Calculated properties

Compound  Symmetry  System  Functional  Remark  Result
As dangling-bond defect (two As–Ga back bonds, one As–In) after F addition, in the interfacial region of Al₂O₃ on In₀.₅Ga₀.₅As(110)  -  in In₀.₅Ga₀.₅As, 1.0 Å from interface 2 (lower (110) face of In₀.₅Ga₀.₅As, against Al₂O₃)  DFT (r2SCAN)  one site in one model; shallow levels aren't counted; a lower structure may be missing; the passivant doesn't stay bonded at the defect; the defect moves or rebonds away from this site; its depth differs with its charge  stable charge state at the VBM of In₀.₅Ga₀.₅As -1 e; stable charge state at the CBM of In₀.₅Ga₀.₅As -2 e
non-crystalline HfO₂ with 6.7 surface OH groups per square nanometer  -  reaction O-H* + HfI4 → O-HfI3* + HI at a full inhibitor layer of trimethoxy(propyl)silane (bound by Si(nPr)(OMe)3 + H* → SiC5H13O2* + CH4O; 2.5 per nm²), cell footprint 1.19 nm²  optB88-vdW//r²SCAN+rVV10  not checked against measurements; an unconfirmed saddle; one patch of a glass that a learned potential made  ETS − E(separated reactants) 0.49 eV; transition-state energy relative to the adsorbed state 1.23 eV; ΔE‡ shift of the TS level by the inhibitor (inhibited − uninhibited, best site on each) 2.47 eV
non-crystalline In-Zn oxide of metal composition In:Zn = 1:1  -  O atom (bonded to 3 In and 1 Zn; 3.48 Å from the defect) at interstitial H (charge -1; as a hydroxyl; nearest metals Zn at 2.5 Å, In at 2.6 Å, In at 2.7 Å, Zn at 2.8 Å and In at 2.8 Å)  DFT (r2SCAN)  such values missed their lab check; a learned potential made the glass; it may ionize in a larger cell; metals trap two of the electrons, and in HSE06 such forms are almost never as stable as charge +1; includes a lasting rearrangement of the glass  ¹⁷O quadrupolar coupling constant C_Q 2.65 MHz; ηQ 0.51
HCl-induced splitting of ZrF₃-OZr(OH)₃ (ZrO₂ model cluster) at its Zr–O bond under aqueous conditions  -  route starting with metal binding of the new group, in 1 M pre-associated etchant with 3 extra explicit solvent waters  r²SCAN-D4/SMD//B3LYP-D4  this method missed its lab check; the change with temperature is unreliable; the metal has fewer neighbors than in many solids, so may react far more easily than its film; the metal may hold too few waters; ωB97M-V's barriers on metals are below measured ones; forms with a further bridge, which can be much lower, were left out  decadic logarithm of the Eyring–Polanyi rate per bond in s⁻¹ at 80 °C with the pre-formed etchant complex at 1 mol dm⁻³ 4.3
(Mg, Zr)-codoped w-AlN with Mg on 8.33% and Zr on 8.33% of cation sites  -  (0001) film, -1% epitaxial strain, one Al₄₀Mg₄Zr₄N₄₈ SQS supercell  r²SCAN+rVV10  not checked against measurements  open-circuit longitudinal sound velocity along the c axis 10.08 km/s
SiI4 adsorbed on Si-terminated Mo5Si3(110)  -  -  RPBE//rev-vdW-DF2  the same calculation in rev-vdW-DF2 missed its lab check  binding energy to the surface (negative if bound) -0.74 eV; formation energy w.r.t. HI(g) + SiH₄(g) + H₂(g) -3.06 eV
ordered Hf₀.₅Zr₀.₅O₂  Pc  fluorine-nitrogen pair (F_{O}–N_{O}), atomically ordered alloy, global-minimum geometry for each charge state q  hybrid DFT (HSE06)  the supercell may bias an open shell's anisotropy; not checked against measurements  change in defect formation energy at -1.5% volumetric strain under hydrostatic deformation, charge state -1, Fermi level at the VBM 105 meV; change in defect formation energy at +1.5% volumetric strain under hydrostatic deformation, charge state -1, Fermi level at the VBM -92 meV; change in defect formation energy at -2% biaxial strain in the (001) plane for charge state -1, with the Fermi level at the VBM 81 meV; change in defect formation energy at +2% biaxial strain in the (001) plane for charge state -1, with the Fermi level at the VBM -64 meV; ΔE^f (q = -1, EF = Ev, σ ∥ [100], ε = -1%) -27 meV; ΔE^f (q = -1, EF = Ev, σ ∥ [100], ε = +1%) 30 meV
bare Ru(0001) slab  -  (1,3-cyclohexadiene)(p-cymene)ruthenium adsorbed on a full inhibitor layer of acetic acid (bound by AcOH → C2H3O2* + ½ H2; 7.6 per nm²), less one molecule per cell,, cell footprint 1.57 nm²  optB88-vdW//r²SCAN+rVV10  not checked against measurements  adsorption energy for molecular (undissociated) adsorption, negative if favorable -0.73 eV
cubic InP  F-43m  silicon-vacancy pair (Si_{In}–v_{In}), charge -2, Cs symmetry, local vibrational mode: the 3rd highest of 6 found about its light atoms  RPBE at r²SCAN's lattice  further local modes may be missing  harmonic vibrational frequency (64-site supercell, single k-point) 393 cm^-1
substitutional defect La_W in an unsupported 2H-WS₂ sheet one monolayer thick  -  -  hybrid DFT (HSE06)  a charge is only barely stable; such values missed their lab check  (0/+) CTL above the VBM 0.03 eV; (0/+) CTL below the CBM 2.34 eV; defect level ε(+1/0) with respect to the vacuum level -6.09 eV
Ag  Fm-3m  freestanding 0.62-nm-thick (100)-oriented thin film, d = 3 ML, current parallel to [001], T = 300 K  DFT (r2SCAN)  not checked against measurements  G_ball/W (ΔEF = -0.2 eV) 6.55 G₀/nm; G_ball/W (ΔEF = -0.1 eV) 6.95 G₀/nm; G_ball/W (ΔEF = +0.1 eV) 7.45 G₀/nm; G_ball/W (ΔEF = +0.2 eV) 7.70 G₀/nm
ordered Si₀.₅Ge₀.₅  F-43m  Si primary knock-on atom (PKA), primary knock-on atom with 4 bonds to Ge, initial kinetic energy 22.6 eV, directed along [1 1 0.17], 28° from head-on with a bonded neighbor, aimed 0.5 Å wide of the Si atom 3.9 Å ahead, one 144-atom simulation at 0 K  r²SCAN molecular dynamics  -  PKA displacement at t = 415.27 fs 4.96 Å; PKA displacement at t = 622.54 fs 4.31 Å; PKA displacement at t = 931.57 fs 4.26 Å
barium-doped HfO₂ in the polar Pca2_1 phase, Ba on 3.12% of cation sites with compensating V_O on 1.56% of O sites  -  (111) film with εxx = εyy = -2% in the film plane, one Hf₃₁BaO₆₃ SQS supercell, homogeneous reversal, former spacer layers carrying the polarization afterwards and former polar layers acting as spacers  DFT (PBEsol)  not checked against measurements  transition-state energy for polarization switching, relative to the initial polar state 63.2 meV per formula unit; energy of the switched state referenced to the as-built state, dopants staying on the same sites 40.9 meV per formula unit; spontaneous polarisation along c, taken as half the switched charge 52.3 μC cm⁻²
short-circuited metal-insulator-metal stack (metal: Mo(110), insulator: wurtzite Al₀.₆₇Sc₀.₃₃N(0001))  -  8 cation planes thick, ordered alloy with zigzag chains of the rarer cation, bcc Mo strained to fit the film, abrupt single-domain model, with 2/3 N added for each outermost cation at its top interface, polarized toward the top interface  PBEsol on r²SCAN+rVV10 geometries  not checked against measurements  n-type Schottky barrier shift at the top interface with respect to the stoichiometric case 0.19 eV
amorphous indium gallium zinc oxide with an atomic ratio of In:Ga:Zn = 1:1:4  -  Zn atom (bonded to 4 O; 3.66 Å from the defect) at an O vacancy (charge 0; the missing O was bonded to 4 Zn; nearest metals Zn at 1.5 Å, Zn at 1.8 Å, Zn at 1.9 Å, Zn at 3.2 Å and Zn at 3.3 Å)  DFT (r2SCAN)  such values missed their lab check; a learned potential made the glass  electric quadrupole interaction constant C_Q(⁶⁷Zn) 10.5 MHz; ηQ 0.88
polar orthorhombic (space group No. 29) Hf₀.₅Zr₀.₅O₂ co-substituted with La (6.25% of cation sites) and Ge (3.12% of cation sites) plus compensating O-site vacancies (1.56% of O sites)  -  cell relaxed to zero stress, single Zr₁₅Hf₁₄La₂GeO₆₃ SQS, all units switched together via the tetragonal structure  r²SCAN+rVV10  includes an atom's hop to another site  average volume per cation in the transition-state structure 34.24 Å3; calculated band gap Eg (at the transition state) 4.10 eV
the gas-phase dissociation Mo(CO)(PH3) → Mo(PH3) + CO  -  -  PBE0-D3(BJ)//ωB97X-D3(BJ)  not checked against measurements; a ground state's spin is unsure; a species has a lower, rearranged form; the neutral has a lower form  BDE(0 K) 1.50 eV
dried a-SiO₂ with strained, exposed Si sites and 1.4 free OH/nm²  -  reaction SiH4 → SiH3* + H*, cell footprint 1.45 nm²  HSE06-D3(BJ)//r²SCAN+rVV10  not checked against measurements; one patch of a glass that a learned potential made; the slab has a lower form  reaction energy from the separated reactants to the adsorbed products -1.51 eV
low-density non-crystalline InGaZnO₄ (mass density 4.75 g/cm³)  -  O atom (bonded to 1 In, 1 Ga and 1 Zn; 2.50 Å from the defect) at interstitial H (charge +1; as a hydroxyl; nearest metals Zn at 2.4 Å, In at 2.5 Å, Zn at 2.8 Å, Zn at 2.9 Å and Ga at 3.2 Å)  LAK on r²SCAN geometries  such values missed their lab check; a learned potential made the glass; includes a lasting rearrangement of the glass  ¹⁷O quadrupolar coupling constant C_Q 4.27 MHz
the gas-phase dissociative electron attachment e⁻ + C2F5CN → CF3CFCN + F⁻  -  parent molecule: pentafluoropropionitrile  B2GP-PLYP-D3(BJ)//ωB97X-D3(BJ)  not checked against measurements  thermochemical threshold at 0 K 1.13 eV
the gas-phase dissociative electron attachment e⁻ + WSCl2 → WSCl⁻ + Cl  -  -  CCSD(T)//ωB97X-D3(BJ)  not checked against measurements; a ground state's spin is unsure  thermochemical threshold at 0 K 2.35 eV
P on an Al site at the Σ3 (112)[1-10] symmetric tilt grain boundary of L1_2-ordered Al₃Sc  -  substitutional at an Al site 0.3 Å from the GB plane, one solute per 1.64 nm²  DFT (r2SCAN)  not checked against measurements  E_seg relative to a substitutional site in bulk Al₃Sc (negative if bound) -1.03 eV
first transition state in the aqueous cleavage of the Si-O bond of Si(OH)3-OSiH3 (a cluster model of SiO2) by acid hydrolysis with H3O⁺  -  2 further explicit waters, etchant at 1 mol/L, associative path; at this point: Si-O forms and H transfer  ωB97M-V/SMD//B3LYP-D4  -  WBI of the Si–O bond to the leaving group 0.50; intrinsic atomic orbital (IAO) charge on the Si center 1.91 e; partial charge on the leaving oxygen from intrinsic atomic orbital analysis -0.87 e; Si-O WBO (bond being formed) 0.22
reaction cyclo[CH(SiI2)CHCHCHCH]* → cyclo[CH(SiI)CHCHCHCH]* + I* on Si-terminated TiSi(210) (axes b < c < a)  -  -  optB88-vdW//rev-vdW-DF2  the same calculation in rev-vdW-DF2 missed its lab check  activation energy from the adsorbed reactant 0.01 eV